Calculated properties

Q: What does DFT (r2SCAN) give for an As dangling bond with one As, one Ga and one In back-bond near the Al2O3/As-terminated In0.5Ga0.5As(001) interface (1.3 Å into the In0.5Ga0.5As from interface 1, the upper As-terminated (001) face of In0.5Ga0.5As against Al2O3, total charge 0, reaction: As-H + HF → As-F + H2) (remark: one path at one site in one model; an end point may not be fully relaxed; the path dips below its start; not checked against measurements)?
A: The reactant-state energy measured from the neutral passivated site and a gas-phase HF molecule at infinite separation is -0.12 eV.

Task: estimate the ωB97M-V//ωB97X-D3(BJ) result for the gas-phase reaction HN(CH3)2 + Si(OCH3)(OSiH3)3 → CH3OH + Si(OSiH3)3(N(CH3)2) (second reactant: a molecular model of a methoxy group; surface modeled: silica) (remark: not checked against measurements).
Answer: molar reaction enthalpy ΔrH at T = 298 K 44.0 kJ/mol, ΔGr at 1 bar and 100 °C 48.3 kJ/mol, ΔGr at 1 bar and 200 °C 49.0 kJ/mol, ΔGr at 1 bar and 300 °C 49.6 kJ/mol and ΔGr at 1 bar and 400 °C 50.1 kJ/mol

Q: What does hybrid DFT (HSE06) give for AuCa [#63] (r²SCAN geometry, a < c < b setting)?
A: The ρλ along the a axis at constant λ is 21.1 ×10⁻¹⁶ Ω m², the resistivity–mean free path product for transport along b, constant-λ approximation is 15.2 ×10⁻¹⁶ Ω m², the (ρ₀λ)_c, constant mean free path is 10.2 ×10⁻¹⁶ Ω m² and the resistivity scaling figure of merit ρλ (constant-λ approximation, from orientation-averaged σ) is 14.2 ×10⁻¹⁶ Ω m².

Q: What does HSE06 on r2SCAN geometries give for an O atom (bonded to 2 In and 2 Zn; 3.59 Å from the defect) at an O vacancy (charge 0; the missing O was bonded to 2 In and 2 Zn; nearest metals Zn at 1.7 Å, In at 2.0 Å, In at 2.1 Å, Zn at 2.4 Å and In at 3.2 Å) in amorphous In-Ga-Zn oxide (In:Ga:Zn = 1:1:2) (remark: such values missed their lab check; a learned potential made the glass)?
A: The ¹⁷O quadrupole coupling constant (C_Q) is -2.07 MHz.

Q: What does ωB97M-V//ωB97X-D3(BJ) give for the gas-phase dissociative electron attachment e⁻ + MoCpH(CO)3 → MoCpH(CO)2⁻ + CO (remark: not checked against measurements)?
A: The 0 K thermochemical threshold energy is 0.28 eV.

Task: estimate the harmonic transition-state theory on r2SCAN+rVV10//rev-vdW-DF2 result for the reaction Rh(EtCp)(chd)* + O* → Rh(cyclo[C(CHCH3)CHCHCHCH])(chd)* + OH* on Rh(111) (chd: 1,3-cyclohexadiene) (remark: the same calculation in rev-vdW-DF2 missed its lab check on barriers; the slab's lower magnetic state isn't used).
Answer: log10 k_fwd (s⁻¹ per site, unit coverages) at 200 °C 2.5, log10 k_fwd (s⁻¹ per site, unit coverages) at 300 °C 4.3, log10 k_fwd (s⁻¹ per site, unit coverages) at 400 °C 5.7 and log10 of the reverse reaction rate per site in s⁻¹ at unit coverages and 300 °C -13.5

Task: estimate the DFT (r2SCAN) result for undoped tetragonal HfO2 (P42/nmc) with charge-uncompensated vacancies on 1.56% of O sites (Hf32O63 supercell in its lowest-energy orientation, clamped to the +2% biaxially strained (111) plane of the polar phase) (remark: the same calculation in r2SCAN+rVV10 missed its lab check; the tetragonal cell is distorted, and is tetragonal only on average).
Answer: energy above the polar Pca2_1 film 45.7 meV per formula unit

Task: estimate the DFT (r2SCAN) result for an O atom (of a hydroxyl; neighbours Zn at 2.04 Å (which has 4 O), Zn at 2.18 Å (5 O), In at 2.24 Å (5 O); H at 0.968 Å; 0.97 Å from the defect) at interstitial H (charge -1; as a hydroxyl; nearest metals Zn at 2.5 Å, In at 2.7 Å, Zn at 2.7 Å, Ga at 3.0 Å and Zn at 3.2 Å) in underdense amorphous InGaZnO4 of density 5.24 g/cm³ (remark: such values missed their lab check; a learned potential made the glass; metals trap two of the electrons, and in HSE06 such forms are almost never as stable as charge +1; includes a lasting rearrangement of the glass).
Answer: ¹⁷O quadrupole coupling constant (C_Q) -6.63 MHz and asymmetry parameter η of the electric field gradient tensor 0.29

Task: estimate the HSE06-D3(BJ)//r2SCAN+rVV10 result for the reaction Si-H* + GaMe3 → Si-GaMe2* + CH4 (ligand exchange on a hydrogen-ended surface) on Si(111), with one H on each top Si atom (1.15 nm² cell) (remark: not checked against measurements).
Answer: barrier height ΔE‡ referenced to the adsorbed reactant state 1.18 eV, transition-state energy relative to the separated reactants 0.67 eV, E(TS) − E(adsorbed products) 1.88 eV and overall barrier for reaction and desorption, taken as the largest uphill energy difference from any earlier to any later state 1.18 eV

Q: What does scalar-relativistic CCSD(T) give for a neutral Co atom interacting with a second neutral Co atom in vacuum (lowest-energy state found, zero impact parameter, as a function of c.m. collision energy) (remark: not checked against measurements)?
A: The distance of closest approach at 1 eV is 1.668 Å, the distance of closest approach at 3 eV is 1.540 Å, the distance of closest approach at 10 eV is 1.351 Å, the distance of closest approach at 30 eV is 1.145 Å, the distance of closest approach at 100 eV is 0.917 Å and the distance of closest approach at 300 eV is 0.713 Å.

Task: estimate the transition-state theory on rev-vdW-DF2//r2SCAN+rVV10 result for the reaction O-H* + MoO2Cl2 → O-MoO2Cl* + HCl at a full inhibitor layer of aniline (bound by aniline + OH* → C6H6N* + H2O; 3.4 per nm²) on amorphous SiO2 with 4.1×10¹⁴ OH/cm² (1.45 nm² supercell, gas pressure 10 Pa) (remark: not checked against measurements; one patch of a glass that a learned potential made; the slab has a lower form; with estimated vibrations).
Answer: log10 of the net rate per site in s⁻¹ at 250 °C, ignoring competing reactions -13.5, log10 of the net rate per site in s⁻¹ at 400 °C, ignoring competing reactions -10.5 and log10 of the net rate per site in s⁻¹ at 550 °C, ignoring competing reactions -8.6

Q: What does LC-ωPBE-D3(BJ)/SMD//B3LYP-D4 give for the breaking of the Ge-Si bond in a cluster model of SiGe, Ge(SiH3)(OH)2-SiH3, on reaction with HCl in the aqueous phase (microsolvated by 3 additional H2O, c(preassociated etchant) = 1 mol/L, direct path without an adduct) (remark: this method missed its lab check; the change with temperature is unreliable; ωB97M-V's barriers for Ge and SiGe are far above those from measured etch rates)?
A: The log10 of the pseudo-first-order Eyring rate constant per bond in s⁻¹ at 80 °C and 1 mol/L preassociated etchant is -11.4.